Computed values

Y3Ag4SnS8 [R-3m] by r2SCAN meta-GGA => ħω_p 2.22 eV, rms electron group velocity at EF 6.61 ×10⁵ m/s, bulk resistivity × electron mean free path 68.1 ×10⁻¹⁶ Ω m², min. plasma freq. 1.56 eV, maximum plasma energy ħω_p 2.48 eV, ρ0λ along the best axis 55.6 ×10⁻¹⁶ Ω m²
LaRu2As2 [I4/mmm] by r2SCAN meta-GGA => intensity reflection coefficient at 450 nm 45 %, intensity reflection coefficient at 550 nm 48 %, intensity reflection coefficient at 633 nm 44 %, intensity reflection coefficient at 650 nm 45 %
Ti4CoSn [P4/mcc] by r2SCAN meta-GGA => formation enthalpy -0.1 eV per atom
YCo2NiB [P4/mmm] by r2SCAN meta-GGA => L* value 75, CIELAB red-green coordinate a* -1, yellowness (b*) 3, metric chroma C*ab 3
Sr3NpO6 [R-3] by r²SCAN+U => average QTAIM atomic volume of Sr 17.9 Å^3, average QTAIM atomic volume of Np 14.2 Å^3, average QTAIM atomic volume of O 17.6 Å^3
Sc2RhGa [P4/mmm] by r2SCAN meta-GGA => minimum Sc–Ga interatomic distance 2.84 Å, minimum Sc–Rh interatomic distance 2.84 Å
YPtGa4 [P-1] by r2SCAN meta-GGA => DOS at EF 0.26 per eV per atom
Zr3NiN [Cmcm] by r2SCAN meta-GGA => average QTAIM atomic volume of Zr 15.4 Å^3, average QTAIM atomic volume of Ni 22.0 Å^3, average QTAIM atomic volume of N 12.5 Å^3
Ti3Ir2Au3 [P-62m] by r2SCAN meta-GGA => mean imaginary part of the interband dielectric function from 800 to 2500 nm 41
TlTiVCl6 [C2/c] by HSE06 hybrid DFT => theoretical direct gap Eg^dir 2.25 eV, theoretical energy gap including spin-orbit interaction 2.22 eV
Y5Cu2Sb [I4/mcm] by r2SCAN meta-GGA => average QTAIM charge of Y 1.33 e, average QTAIM charge of Cu -2.08 e, average QTAIM charge of Sb -2.24 e
Ca2MgGa3Al4 [P-4m2] by r2SCAN meta-GGA => single-crystal elastic constant C11 93.9 GPa, single-crystal elastic constant C12 43.4 GPa, single-crystal elastic constant C13 30.0 GPa, single-crystal elastic constant C33 137 GPa, single-crystal elastic constant C44 41.6 GPa, single-crystal elastic constant C66 35.0 GPa
ordered Na0.75Li0.25AgF2 [C2/m] by r2SCAN meta-GGA => formation enthalpy -2.1 eV per atom
La2ScRh3Sb4 [P-4m2] by r2SCAN meta-GGA => average QTAIM charge of La 1.57 e, average QTAIM charge of Sc 1.49 e, average QTAIM charge of Rh -0.96 e, average QTAIM charge of Sb -0.44 e
SrLaGe4 [I-4m2] by r2SCAN meta-GGA => DOS at EF 0.33 per eV per atom
Na6PdF8 [Fm-3m] by r²SCAN shifted to the HSE06 gap => long-wavelength refractive index 1.41, high-frequency dielectric constant 1.98, n(589 nm) 1.42, Abbe number Vd 54, energy at which direct absorption first reaches 1 per micrometre 4.12 eV, theoretical absorption onset energy minus bandgap 0.12 eV
Nb2V3Ga [R-3m] by r2SCAN meta-GGA => absorption cross section per particle volume (C_abs/V) for a small sphere immersed in water, 400 to 700 nm 12 μm²/μm³, absorption cross section per particle volume (C_abs/V) for a small sphere immersed in water, 700 to 1350 nm 4.2 μm²/μm³
Sr3Se2S [P-3m1] by r²SCAN+rVV10 shifted to the HSE06 gap => energy at which direct absorption first reaches 1 per micrometre 3.71 eV, theoretical absorption onset energy minus bandgap 0.60 eV, energy at which direct absorption first reaches 10 per micrometre 3.88 eV, α_dir(589 nm) 0.00 per μm, ideal PCE at 0.5 μm absorber thickness (direct transitions only) 0.4 %
Li4AlRh3O8 [R-3m] by r²SCAN shifted to the HSE06 gap => energy at which direct absorption first reaches 1 per micrometre 3.61 eV, theoretical absorption onset energy minus bandgap 0.25 eV, energy at which direct absorption first reaches 10 per micrometre 3.78 eV, α_dir(589 nm) 0.00 per μm, ideal PCE at 0.5 μm absorber thickness (direct transitions only) 1.0 %
NbBeSi [Pnma] by r2SCAN meta-GGA => mean imaginary part of the interband dielectric function from 800 to 2500 nm 38
Ti6PdAu [Pm-3] by r2SCAN meta-GGA => volume per atom 16 A^3/atom
In2CrSnBr6 [P-1] by r²SCAN+U+rVV10 => mean energy of the filled tin 5s states measured from the valence band edge -5.53 eV, number of 5p electrons per tin atom in filled states 1.5, number of 4p electrons per bromine atom in filled states 5.4, mean energy of the filled bromine 4p states measured from the valence band edge -2.73 eV
La3Ta2P2N4 [I4/mmm] by r2SCAN meta-GGA => electric field gradient Vzz at Ta 50.2 ×10²¹ V/m², Ta-site field-gradient asymmetry parameter 0.00, absolute value of the nuclear quadrupole coupling constant of tantalum 3849 MHz, highest Ta NQR frequency 825 MHz, electric field gradient Vzz at N 3.27 ×10²¹ V/m², N-site field-gradient asymmetry parameter 0.35
LaIrAl5 [P4/mmm] by r2SCAN meta-GGA => DOS at EF 0.24 per eV per atom